Simulation summary

Pd5Sb2Se2 (space group C2/m) by r²SCAN -> real part of the dielectric function at 633 nm -9.8, ε2 at 633 nm 18
Ca4CdF10 (space group R-3m) by r²SCAN -> me* 0.93 mₑ
Mg2Ag3In (space group Cmmm) by r²SCAN -> average Bader volume per Mg atom 6.2 Å^3, average Bader volume per Ag atom 25.9 Å^3, average Bader volume per In atom 21.2 Å^3
Sr2Ir2Sn (space group C2/c, No. 15) by r²SCAN -> elastic stiffness constant C46 1.4 GPa
Ni4Rh (space group I4/m, No. 87) by r²SCAN -> elastic stiffness constant C16 -32.8 GPa
Ca3MgBr8 (space group R-3m, No. 166) by r2SCAN+rVV10 -> electron effective mass in the ab plane 0.42 mₑ, me* along c 0.91 mₑ
CuAl2O4 (space group Cm) by HSE06 -> max abs(m) in Cu atomic spheres 0.80 μB, max abs(m) in O atomic spheres 0.14 μB
Cs3LaTe2O9 (space group P63/mmc) by r²SCAN -> computed direct gap Eg^dir 3.55 eV, computed band gap including spin-orbit coupling 3.56 eV
WPdPt4 (space group Pmmm) by r²SCAN -> W 5d electron count per atom (filled states) 4.8, centroid of the occupied W 5d PDOS (EF = 0) -3.64 eV, Pd 4d electron count per atom (filled states) 9.3, centroid of the occupied Pd 4d PDOS (EF = 0) -2.75 eV, Pt 5d electron count per atom (filled states) 8.9, centroid of the occupied Pt 5d PDOS (EF = 0) -3.66 eV
BiZnO3 (space group R3, No. 146) by r²SCAN -> electron effective mass in the ab plane 1.5 mₑ, me* along c 0.97 mₑ
TiPdPt6 (space group P4/mmm, No. 123) by r²SCAN -> unscreened plasma frequency 5.32 eV, r.m.s. Fermi speed 4.26 ×10⁵ m/s, bulk resistivity × electron mean free path 8.21 ×10⁻¹⁶ Ω m², lowest Drude plasma frequency 5.01 eV, maximum plasma frequency 5.47 eV, resistivity–mean free path product along the best axis 8.07 ×10⁻¹⁶ Ω m²
ZrMn2Ge2 (space group I4/mmm, No. 139) by r²SCAN -> PDOS(EF) of zirconium 4d orbitals per eV per atom of Zr 0.68, PDOS(EF) of manganese 3d orbitals per eV per atom of Mn 0.65, PDOS(EF) of germanium 4s orbitals per eV per atom of Ge 0.007, PDOS(EF) of germanium 4p orbitals per eV per atom of Ge 0.12
Fe2Pd8Au (space group C2/m, No. 12) by r²SCAN -> elastic stiffness constant C11 262 GPa, elastic stiffness constant C12 155 GPa, elastic stiffness constant C13 114 GPa, elastic stiffness constant C22 217 GPa, elastic stiffness constant C23 153 GPa, elastic stiffness constant C33 262 GPa
MgHfNiPt (space group F-43m, No. 216) by r²SCAN -> reflectance dip wavelength 520 nm, R at the reflectance dip 36 %
LiVOF4 (space group P21/c, No. 14) by r²SCAN -> volume 11.2 Å^3/atom
Cu2TiS3 (space group Cmc21) by r²SCAN -> electron DOS effective mass 1.0 mₑ, effective density of states for electrons at room temperature 2.7e+19 cm^-3, energy separation to the next conduction band 0.54 eV, mh* 0.78 mₑ, density-of-states mass md* for holes 1.3 mₑ, effective DOS Nv (T = 300 K) 3.5e+19 cm^-3
Ag14ZnAl (space group Amm2, No. 38) by r²SCAN -> average Bader volume per Ag atom 17.5 Å^3, average Bader volume per Zn atom 14.3 Å^3, average Bader volume per Al atom 12.3 Å^3
Fe2(TeO3)Cl2 (space group P21/m, No. 11) by r2SCAN+U+rVV10 -> volume 16.9 Å^3/atom
AuRhSnSe3 (space group Cmcm) by r²SCAN -> average Bader volume per Au atom 27.1 Å^3, average Bader volume per Rh atom 16.0 Å^3, average Bader volume per Sn atom 20.7 Å^3, average Bader volume per Se atom 24.7 Å^3
SrZn2Ga2 (space group I4/mmm, No. 139) by r²SCAN -> PDOS(EF) of strontium 4d orbitals per eV per atom of Sr 0.47, PDOS(EF) of zinc 3d orbitals per eV per atom of Zn 0.012, PDOS(EF) of gallium 4s orbitals per eV per atom of Ga 0.061, PDOS(EF) of gallium 4p orbitals per eV per atom of Ga 0.40
K2LiPO4 (space group C2/m, No. 12) by HSE06 -> computed bandgap 6.77 eV
C27H24FeN2 (space group P1, No. 1) by r2SCAN+rVV10 -> me* 5.60 mₑ
Ca2Pd3PtSi4 (space group P-4m2, No. 115) by r²SCAN -> real part of the dielectric function at 633 nm -12, ε2 at 633 nm 12
YMg4Co (space group Pmma, No. 51) by r²SCAN -> μ_Y -0.11 μB, μ_Co 1.41 μB